Simulation summary

| Compound | Functional | R(Ag-N_LG) in the reactant, LG = leaving group [angstrom] | sum of Wiberg-Mayer bond orders to the leaving ligand | Inverse compliance constant of the breaking bond [N/m] | net Bader charge on the leaving group in the reactant [e] | Electronic dissociation energy to unrelaxed fragments [kJ/mol] |
|---|---|---|---|---|---|---|
| gas-phase reaction AgCl(NH3) → AgCl + NH3 | PBE0-D3(BJ) | 2.158 | 0.31 | 115 | 0.17 | 132 |